Simulation summary

When Y$_{3}$As$_{2}$Bi (P$\bar{3}$m1) is calculated with rMS-RPBEl (remark: doubtful: it includes the strain energy of another functional's geometry), the formation enthalpy is -1.4 eV atom⁻¹.
When HfNb$_{3}$Ru$_{2}$N$_{6}$ (P3m1) is calculated with PET-OMAD-S (machine-learned potential), the formation enthalpy is -0.6 eV atom⁻¹.
We ran HSEsol on Li6AsBi (P-6m2) and found that its calculated E$_{g}$^dir is 1.599 eV.
When NaLiSrSiO4 (I-4) is calculated with GW (G₀W₀@HSE06), the calculated E$_{gap}$ is 7.8 eV.
When L12 CrPt3 (Pm-3m) is calculated with PBEsol+DMFT, the calculated E$_{gap}$ is 0.0 eV.
We ran r2SCAN meta-GGA on In$_{5}$GaAs$_{3}$Bi$_{3}$ (P3m1) and found that its minimum optical phonon frequency ω$_{min}$ at the Γ point (imaginary modes negative) is 18.96 cm^-1.
When LuSc$_{3}$S$_{4}$F$_{4}$ (I4mm) (under biaxial strain of +1.5% in the (110) plane) is calculated with HISS+SOC, the calculated E$_{g}$^dir is 2.103 eV, the energy difference ΔE with respect to the unstrained lattice is 3.610 meV atom⁻¹ and the mean in-plane stress σ$_{∥}$ (positive = tensile) is 2.607 GPa.
When AgPdIn2Bi2 (F222) is calculated with HSE06 hybrid DFT, the DOS within ~0.2 eV of E$_{F}$ is 0.392 states/eV per atom.
We ran HSE06 hybrid DFT on VCr$_{2}$ (C2/m) and found that its formation enthalpy is 0.6 eV atom⁻¹.
When ordered Sc$_{0.4}$Ga$_{0.4}$Al$_{0.2}$N (R3m) is calculated with DFT (PBEsol), the m$_{h}$* (harmonic average over directions) is 0.664 m_0, the arithmetic mean of the Voigt and Reuss shear moduli is 127.9 GPa, the isotropic Young's modulus in the Voigt–Reuss–Hill (VRH) scheme is 322.9 GPa, the single-crystal elastic constant C11 is 452.3 GPa and the single-crystal elastic constant C12 is 133.7 GPa.
We ran PET-MAD-S 1.6 (machine-learned potential) on Hf$_{2}$N (P4$_{2}$/mnm) and found that its highest Γ-point phonon frequency of the simulation cell is 561.8 cm^-1.
When Li$_{2}$HgGeS$_{2}$Te$_{2}$ (Fmm2) is calculated with HSE06 hybrid DFT, the calculated E$_{g}$^dir is 1.061 eV.
We ran DFT (PBEsol) on ordered AlP$_{0.5}$Sb$_{0.5}$ (R3m) (keeping the Ga$_{2}$PSb lattice) and found that its minimum optical phonon frequency ω$_{min}$ at the Γ point (imaginary modes negative) is 39.48 cm^-1.
When ordered TiNiCuIn$_{0.5}$Al$_{0.5}$ (P$\bar{4}$m2) (keeping the Ti$_{2}$Pt$_{2}$Cu$_{2}$InAl lattice) is calculated with r2SCAN meta-GGA, the DOS within ~0.2 eV of E$_{F}$ is 0.548 states/eV per atom.
We ran DFT (PBEsol) on MgTe (F-43m) (+1.6% uniaxial strain along [001]) and found that its minimum optical phonon frequency ω$_{min}$ at the Γ point (imaginary modes negative) is 237.6 cm^-1, its mean κ$_{lat}$ (T = 300 K) is 11.30 W/mK, its κ$_{ph}$(300 K) perpendicular to the c axis is 11.12 W/mK, its lattice thermal conductivity in the c direction at 300 K is 11.68 W/mK and its κ$_{l}$,avg (300 K, no isotope scattering) is 11.66 W/mK.
We ran MACE-MPA-0 (machine-learned potential) on Ir$_{2}$NiCoAl$_{4}$ (Cmmm) (remark: without LO-TO splitting) and found that its maximum zone-center phonon frequency (no LO-TO splitting) is 390 cm^-1.
We ran r2SCAN meta-GGA on In5NAs3Sb (R3m) (at 0.5 GPa) and found that its lattice constant a is 4.209 Å, its c-axis length is 52.30 Å, its ρ$_{calc}$ is 5.802 g/cm3, its nearest-neighbor distance averaged over all atoms is 2.513 Å, its shortest center-to-vertex distance in the As coordination polyhedron is 2.597 Å and its d$_{max}$ from As to its first coordination shell is 2.662 Å.
When NaBaLaWO$_{6}$ (F$\bar{4}$3m) is calculated with MACE-MPA-0 (machine-learned potential), the minimum optical phonon frequency ω$_{min}$ at the Γ point (imaginary modes negative) is -129.5 cm^-1.
When pyrochlore-type Sc$_{2}$Si$_{2}$O$_{7}$ is calculated with DFT (PBEsol), the static k value is 24.
When Cs$_{2}$AuCl (Fm$\bar{3}$m) is calculated with PET-OMat-S (machine-learned potential), the minimum optical phonon frequency ω$_{min}$ at the Γ point (imaginary modes negative) is 46.66 cm^-1.
When Ru$_{3}$WO$_{8}$ (Immm) is calculated with HSE12 (remark: doubtful), the calculated E$_{gap}$ is 0.9 eV.
We ran SevenNet-0 (machine-learned potential) on CdZn$_{6}$S$_{7}$ (R3m) and found that its minimum optical phonon frequency ω$_{min}$ at the Γ point (imaginary modes negative) is 32.59 cm^-1.
We ran revM11 on AlB$_{2}$P$_{2}$As (I$\bar{4}$m2) (+3% biaxial strain in (100), no Poisson relaxation) and found that its calculated E$_{g}$^dir is 6.206 eV.
We ran DFT (PBEsol) on BaCaPCl (R3m) and found that its Debye temperature derived from elastic moduli is 235.6 K.